Calculated properties

amorphous In-Ga-Zn oxide (In:Ga:Zn = 1:4:1), Ga atom (neighbours O at 1.80, 1.87, 1.88 and 2.01 Å; nearest metal Ga at 3.13 Å; 3.59 Å from the defect) at an O vacancy (charge +1; the missing O was bonded to 3 Ga; nearest metals Ga at 1.8 Å, Ga at 2.0 Å, Ga at 2.2 Å, Zn at 2.9 Å and Ga at 2.9 Å) by HSE06 on r²SCAN geometries (remark: not checked against measurements; a learned potential made the glass; it may ionize in a larger cell; this method's Ga and In couplings were 30 to 70% too small in two measured radicals; the isotropic part lacks core polarization; this form is never the stable one in HSE06) => ⁶⁹Ga isotropic HFC constant 110 MHz, smallest-magnitude principal component of the ⁶⁹Ga HFC tensor 107 MHz, gallium-69 principal hyperfine parameter A of intermediate magnitude 107 MHz, ⁶⁹Ga hyperfine tensor eigenvalue of greatest magnitude 114 MHz
amorphous In-Ga-Zn oxide (In:Ga:Zn = 1:3:2), Ga atom (neighbours O at 1.79, 1.82 and 1.83 Å; nearest metal In at 2.87 Å; 2.52 Å from the defect) with the most spin in its sphere at an O vacancy holding one H (charge 0; as H on metal; the missing O was bonded to 2 Ga and 1 Zn; nearest metals Ga at 1.9 Å, Zn at 1.9 Å, Ga at 2.5 Å, Ga at 3.2 Å and In at 3.4 Å) by r2SCAN (remark: not checked against measurements; a learned potential made the glass; this method's Ga and In couplings were 30 to 70% too small in two measured radicals; the isotropic part lacks core polarization; this form is never the stable one in HSE06) => ⁶⁹Ga isotropic HFC constant 1061 MHz, smallest-magnitude principal component of the ⁶⁹Ga HFC tensor 1006 MHz, gallium-69 principal hyperfine parameter A of intermediate magnitude 1009 MHz, ⁶⁹Ga hyperfine tensor eigenvalue of greatest magnitude 1168 MHz
amorphous In-Ga-O with In:Ga = 1:2, Ga atom (neighbours O at 1.82, 1.82 and 1.88 Å; nearest metal In at 3.01 Å; 1.71 Å from the defect) with the most spin in its sphere at an O vacancy (charge +1; the missing O was bonded to 2 In and 2 Ga; nearest metals Ga at 1.7 Å, In at 2.0 Å, In at 2.4 Å, Ga at 2.5 Å and Ga at 3.4 Å) by r2SCAN (remark: not checked against measurements; a learned potential made the glass; this method's Ga and In couplings were 30 to 70% too small in two measured radicals; the isotropic part lacks core polarization; this form is never the stable one in HSE06) => ⁶⁹Ga isotropic HFC constant 1074 MHz, smallest-magnitude principal component of the ⁶⁹Ga HFC tensor 1010 MHz, gallium-69 principal hyperfine parameter A of intermediate magnitude 1013 MHz, ⁶⁹Ga hyperfine tensor eigenvalue of greatest magnitude 1199 MHz
a-InGaZnO<sub>4</sub> (low density, 5.24 g/cc), Ga atom (neighbours O at 1.85, 1.86 and 1.87 Å; nearest metal Ga at 2.95 Å; 1.8 Å from the defect) with the most spin in its sphere at an O vacancy (charge +1; the missing O was bonded to 1 Ga and 3 Zn; nearest metals Ga at 1.8 Å, Zn at 2.5 Å, Zn at 2.5 Å, Zn at 2.7 Å and Zn at 3.7 Å) by HSE06 on r²SCAN geometries (remark: not checked against measurements; a learned potential made the glass; this method's Ga and In couplings were 30 to 70% too small in two measured radicals; the isotropic part lacks core polarization; this form is never the stable one in HSE06) => ⁶⁹Ga isotropic HFC constant 2659 MHz, smallest-magnitude principal component of the ⁶⁹Ga HFC tensor 2579 MHz, gallium-69 principal hyperfine parameter A of intermediate magnitude 2581 MHz, ⁶⁹Ga hyperfine tensor eigenvalue of greatest magnitude 2818 MHz
amorphous Ga-Zn-O with Ga:Zn = 1:1, Ga atom (neighbours O at 1.85, 1.85 and 1.85 Å; nearest metal Zn at 3.01 Å; 2.0 Å from the defect) with the most spin in its sphere at an O vacancy (charge +1; the missing O was bonded to 3 Ga; nearest metals Ga at 1.8 Å, Ga at 2.0 Å, Ga at 2.1 Å, Zn at 3.3 Å and Zn at 3.6 Å) by LAK on r²SCAN geometries (remark: not checked against measurements; a learned potential made the glass; the isotropic part lacks core polarization; this form is never the stable one in HSE06) => ⁶⁹Ga isotropic HFC constant 2143 MHz, smallest-magnitude principal component of the ⁶⁹Ga HFC tensor 2066 MHz, gallium-69 principal hyperfine parameter A of intermediate magnitude 2068 MHz, ⁶⁹Ga hyperfine tensor eigenvalue of greatest magnitude 2294 MHz
amorphous multicomponent oxide with In, Ga and Zn cations in a mole ratio of 1:2:1, Ga atom (neighbours O at 1.82, 1.83 and 1.87 Å; nearest metal Ga at 2.95 Å; 1.88 Å from the defect) at an O vacancy (charge +1; the missing O was bonded to 3 Ga; nearest metals Ga at 1.7 Å, Ga at 1.9 Å, Ga at 2.6 Å, Ga at 3.4 Å and Zn at 3.4 Å) by LAK on r²SCAN geometries (remark: not checked against measurements; a learned potential made the glass; the isotropic part lacks core polarization; this form is never the stable one in HSE06) => ⁶⁹Ga isotropic HFC constant 988 MHz, smallest-magnitude principal component of the ⁶⁹Ga HFC tensor 932 MHz, gallium-69 principal hyperfine parameter A of intermediate magnitude 934 MHz, ⁶⁹Ga hyperfine tensor eigenvalue of greatest magnitude 1097 MHz
amorphous multicomponent oxide with In, Ga and Zn cations in a mole ratio of 1:1:2, Ga atom (neighbours O at 1.82, 1.83, 1.85 and 1.88 Å; nearest metal Ga at 3.11 Å; 4.9 Å from the defect) at an O vacancy (charge +1; the missing O was bonded to 1 In, 1 Ga and 2 Zn; nearest metals Zn at 2.2 Å, Ga at 2.3 Å, In at 2.5 Å, Zn at 2.7 Å and Zn at 2.9 Å) by HSE06 on r²SCAN geometries (remark: not checked against measurements; a learned potential made the glass; this method's Ga and In couplings were 30 to 70% too small in two measured radicals; the isotropic part lacks core polarization; this form is never the stable one in HSE06) => ⁶⁹Ga isotropic HFC constant 37.7 MHz, smallest-magnitude principal component of the ⁶⁹Ga HFC tensor 35.9 MHz, gallium-69 principal hyperfine parameter A of intermediate magnitude 36.0 MHz, ⁶⁹Ga hyperfine tensor eigenvalue of greatest magnitude 41.2 MHz
amorphous In-Ga-O with In:Ga = 1:5, Ga atom (neighbours O at 1.80, 1.83, 1.89 and 1.93 Å; nearest metal Ga at 3.06 Å; 4.47 Å from the defect) at interstitial H (charge 0; as H on metal; nearest metals Ga at 2.2 Å, In at 2.8 Å, Ga at 2.8 Å, Ga at 3.0 Å and Ga at 3.1 Å) by LAK on r²SCAN geometries (remark: a learned potential made the glass; the structure isn't a minimum in HSE06; the isotropic part lacks core polarization; this form is never the stable one in HSE06) => ⁶⁹Ga isotropic HFC constant 16.2 MHz, smallest-magnitude principal component of the ⁶⁹Ga HFC tensor 13.5 MHz, gallium-69 principal hyperfine parameter A of intermediate magnitude 13.8 MHz, ⁶⁹Ga hyperfine tensor eigenvalue of greatest magnitude 21.2 MHz
amorphous Ga-Zn-O with Ga:Zn = 5:1, Ga atom (neighbours O at 1.80, 1.82, 1.84 and 1.88 Å; nearest metal Ga at 3.01 Å; 4.89 Å from the defect) at an O vacancy (charge +1; the missing O was bonded to 3 Ga; nearest metals Ga at 1.8 Å, Ga at 2.1 Å, Ga at 2.6 Å, Ga at 3.1 Å and Ga at 3.1 Å) by LAK on r²SCAN geometries (remark: not checked against measurements; a learned potential made the glass; the isotropic part lacks core polarization; this form is never the stable one in HSE06) => ⁶⁹Ga isotropic HFC constant 20.3 MHz, smallest-magnitude principal component of the ⁶⁹Ga HFC tensor 19.0 MHz, gallium-69 principal hyperfine parameter A of intermediate magnitude 19.5 MHz, ⁶⁹Ga hyperfine tensor eigenvalue of greatest magnitude 22.4 MHz
a-Ga<sub>2</sub>O<sub>3</sub>, Ga atom (neighbours O at 1.84, 1.85, 1.86 and 1.95 Å; nearest metal Ga at 2.94 Å; 2.07 Å from the defect) at an O vacancy (charge +1; the missing O was bonded to 4 Ga; nearest metals Ga at 1.7 Å, Ga at 2.1 Å, Ga at 2.2 Å, Ga at 2.3 Å and Ga at 3.3 Å) by HSE06 on r²SCAN geometries (remark: not checked against measurements; a learned potential made the glass; this method's Ga and In couplings were 30 to 70% too small in two measured radicals; the isotropic part lacks core polarization; this form is never the stable one in HSE06) => ⁶⁹Ga isotropic HFC constant 122 MHz, smallest-magnitude principal component of the ⁶⁹Ga HFC tensor 109 MHz, gallium-69 principal hyperfine parameter A of intermediate magnitude 111 MHz, ⁶⁹Ga hyperfine tensor eigenvalue of greatest magnitude 146 MHz
amorphous Ga-Zn-O with Ga:Zn = 1:2, Ga atom (neighbours O at 1.83, 1.90 and 1.93 Å; nearest metal Ga at 2.73 Å; 1.97 Å from the defect) with the most spin in its sphere at an O vacancy (charge +1; the missing O was bonded to 1 Ga and 3 Zn; nearest metals Ga at 2.0 Å, Zn at 2.2 Å, Zn at 2.3 Å, Zn at 2.7 Å and Zn at 3.3 Å) by r2SCAN (remark: not checked against measurements; a learned potential made the glass; this method's Ga and In couplings were 30 to 70% too small in two measured radicals; the isotropic part lacks core polarization; this form is never the stable one in HSE06) => ⁶⁹Ga isotropic HFC constant 2255 MHz, smallest-magnitude principal component of the ⁶⁹Ga HFC tensor 2190 MHz, gallium-69 principal hyperfine parameter A of intermediate magnitude 2193 MHz, ⁶⁹Ga hyperfine tensor eigenvalue of greatest magnitude 2383 MHz
amorphous In-Ga-Zn oxide (In:Ga:Zn = 4:2:3), Ga atom (neighbours O at 1.82, 1.84 and 1.86 Å; nearest metal Zn at 2.81 Å; 1.65 Å from the defect) with the most spin in its sphere at an O vacancy (charge +1; the missing O was bonded to 1 In, 1 Ga and 1 Zn; nearest metals Ga at 1.7 Å, In at 2.0 Å, Zn at 2.3 Å, In at 3.2 Å and Zn at 3.4 Å) by HSE06 on r²SCAN geometries (remark: not checked against measurements; a learned potential made the glass; this method's Ga and In couplings were 30 to 70% too small in two measured radicals; the isotropic part lacks core polarization; this form is never the stable one in HSE06) => ⁶⁹Ga isotropic HFC constant 1096 MHz, smallest-magnitude principal component of the ⁶⁹Ga HFC tensor 1032 MHz, gallium-69 principal hyperfine parameter A of intermediate magnitude 1035 MHz, ⁶⁹Ga hyperfine tensor eigenvalue of greatest magnitude 1222 MHz